DFT results

Calculations on a Br-for-Ge substitution (BrGe) in zinc-blende Ge0.5Si0.5 with r²SCAN yield a Q_Bader(Br), q = +2 of -0.53 e, a Q_Bader(Br), q = +1 of -0.50 e and a Q_Bader(Br), q = 0 of -0.53 e.

Calculations on the gas-phase dissociative electron attachment e⁻ + WF6 → WF5⁻ + F with B2GP-PLYP-D3(BJ)//ωB97X-D3(BJ) (remark: not checked against measurements) yield a thermochemical threshold Eth(0 K) of 2.79 eV.